DFT results

surface reaction Si$_{2}$H$_{6}$(ads) + Cl(ads) → SiH$_{3}$SiH$_{2}$(ads) + HCl(ads) on Rh(111) bearing 4.0 preadsorbed Cl per nm², supercell area of 1.01 nm² by harmonic transition-state theory on optB88-vdW//rev-vdW-DF2 (remark: the same calculation in rev-vdW-DF2 missed its lab check on clean surfaces' barriers; it may split as it lands; the path may rise further; only an estimate, as no saddle converged; further bonds break past the saddle) => lg(k$_{f}$/s⁻¹) at 200 °C, site-normalised, unit coverages 12.5, lg(k$_{f}$/s⁻¹) at 300 °C, site-normalised, unit coverages 12.4, lg(k$_{f}$/s⁻¹) at 400 °C, site-normalised, unit coverages 12.4
the reaction cyclo[CCCHCHCHCH]* → CHCHCHCCCH* on Si-terminated hexagonal MoSi2(10-11) by harmonic transition-state theory on optB88-vdW//rev-vdW-DF2 (remark: the same calculation in rev-vdW-DF2 missed its lab check on barriers) => log10 k$_{fwd}$ (s⁻¹) at 200 °C -6.8, log10 k$_{fwd}$ (s⁻¹) at 300 °C -3.4, log10 k$_{fwd}$ (s⁻¹) at 400 °C -1.0, decadic logarithm of the backward rate coefficient in s⁻¹ at 300 °C 2.9
*Ta(CH$_{3}$)$_{3}$Cl$_{2}$ → *Ta(CH$_{3}$)$_{2}$Cl$_{2}$ + *CH$_{3}$ on the Si-terminated (10$\bar{1}$2) facet of TaSi$_{2}$ by harmonic transition-state theory on r2SCAN+rVV10//rev-vdW-DF2 (remark: the same calculation in rev-vdW-DF2 missed its lab check on barriers) => log10 k$_{fwd}$ (s⁻¹) at 200 °C 10.0, log10 k$_{fwd}$ (s⁻¹) at 300 °C 10.6, log10 k$_{fwd}$ (s⁻¹) at 400 °C 11.0, log10 of the reactive sticking coefficient at 300 °C -0.7
reaction Zr(N(CH3)2)(Cp)* → Zr(Cp)* + N(CH3)2* on Si-terminated ZrSi2(021) (axes c < a < b) by harmonic transition-state theory on RPBE//rev-vdW-DF2 => log10 k$_{fwd}$ (s⁻¹) at 200 °C 13.0, log10 k$_{fwd}$ (s⁻¹) at 300 °C 13.1, log10 k$_{fwd}$ (s⁻¹) at 400 °C 13.1, log10 of the reverse rate coefficient in s⁻¹ per surface site at 300 °C, for unit coverages of the reacting species 5.0
reaction Al(N(CH3)2)2* → Al(N(CH3)2)* + N(CH3)2* on Al-terminated θ-CuAl2(001) by harmonic transition-state theory on r2SCAN+rVV10//rev-vdW-DF2 (remark: the same calculation in rev-vdW-DF2 missed its lab check on barriers; the surface itself rearranges) => log10 k$_{fwd}$ (s⁻¹) at 200 °C 5.5, log10 k$_{fwd}$ (s⁻¹) at 300 °C 6.9, log10 k$_{fwd}$ (s⁻¹) at 400 °C 7.8, log10 of the reverse rate coefficient in s⁻¹ per surface site at 300 °C, for unit coverages of the reacting species 7.2
elementary step SiH$_{2}$Cl* + * → SiHCl* + H* on CoSi$_{2}$(111) with Si termination by harmonic transition-state theory on RPBE//rev-vdW-DF2 => log10 k$_{fwd}$ (s⁻¹) at 200 °C 11.1, log10 k$_{fwd}$ (s⁻¹) at 300 °C 11.4, log10 k$_{fwd}$ (s⁻¹) at 400 °C 11.6, log10 of the reverse rate coefficient in s⁻¹ per surface site at 300 °C, for unit coverages of the reacting species 8.1
Mo(CH$_{2}$CHCCH$_{2}$)(ads) → Mo(ads) + CH$_{2}$CHCCH$_{2}$(ads) on Mo(110) by harmonic transition-state theory on optB88-vdW//rev-vdW-DF2 (remark: the same calculation in rev-vdW-DF2 missed its lab check on barriers; a bond is so stretched that an adsorbate may be little more than its pieces) => log10 k$_{fwd}$ (s⁻¹) at 200 °C 9.9, log10 k$_{fwd}$ (s⁻¹) at 300 °C 10.3, log10 k$_{fwd}$ (s⁻¹) at 400 °C 10.6
the reaction Al(Me-amd)(C2H5)* → Al(Me-amd)* + C2H5* on Al/Sc-terminated Al3Sc(111), Me-amd: N,N'-dimethylacetamidinate by harmonic transition-state theory on rev-vdW-DF2 (remark: this method missed its lab check on barriers) => log10 k$_{fwd}$ (s⁻¹) at 200 °C 1.4, log10 k$_{fwd}$ (s⁻¹) at 300 °C 3.5, log10 k$_{fwd}$ (s⁻¹) at 400 °C 4.9, log10 of the reverse rate coefficient in s⁻¹ per surface site at 300 °C, for unit coverages of the reacting species 7.8
the reaction CuCl* + Zn* → ZnCl* + Cu* on Cu(111) by harmonic transition-state theory on RPBE//rev-vdW-DF2 (remark: the saddle is only one stage's, and another may be higher; a lower minimum lies just before the saddle; DFT didn't follow the whole path) => lg(k$_{f}$/s⁻¹) at 200 °C, site-normalised, unit coverages 13.0, lg(k$_{f}$/s⁻¹) at 300 °C, site-normalised, unit coverages 13.1, lg(k$_{f}$/s⁻¹) at 400 °C, site-normalised, unit coverages 13.1
surface reaction CH$_{3}$CH(CH$_{2}$)CH$_{2}$_ads → CH$_{3}$C(CH$_{2}$)CH$_{2}$_ads + H_ads on IrAl(110), Al/Ir termination by harmonic transition-state theory on r2SCAN+rVV10//rev-vdW-DF2 (remark: the same calculation in rev-vdW-DF2 missed its lab check on barriers) => log10 k$_{fwd}$ (s⁻¹) at 200 °C 6.2, log10 k$_{fwd}$ (s⁻¹) at 300 °C 7.2, log10 k$_{fwd}$ (s⁻¹) at 400 °C 8.0, log10 of the reverse rate coefficient in s⁻¹ per surface site at 300 °C, for unit coverages of the reacting species -0.5
the reaction C2* → 2 C* on Mo/N-terminated β-Mo2N(001) by harmonic transition-state theory on RPBE//rev-vdW-DF2 (remark: the saddle has no imaginary mode on a rigid slab; a lower path, on which other bonds change too, may exist) => log10 k$_{fwd}$ (s⁻¹) at 200 °C -6.4, log10 k$_{fwd}$ (s⁻¹) at 300 °C -3.0, log10 k$_{fwd}$ (s⁻¹) at 400 °C -0.6, log10 of the reverse rate coefficient in s⁻¹ per surface site at 300 °C, for unit coverages of the reacting species -15.6
dissociation of adsorbed CH$_{3}$N into adsorbed CH$_{2}$N and H on Ni(111) by harmonic transition-state theory on optB88-vdW//rev-vdW-DF2 (remark: the same calculation in rev-vdW-DF2 missed its lab check on barriers) => log10 k$_{fwd}$ (s⁻¹) at 200 °C 3.9, log10 k$_{fwd}$ (s⁻¹) at 300 °C 5.4, log10 k$_{fwd}$ (s⁻¹) at 400 °C 6.5, log10 of the reverse rate coefficient in s⁻¹ per surface site at 300 °C, for unit coverages of the reacting species 6.3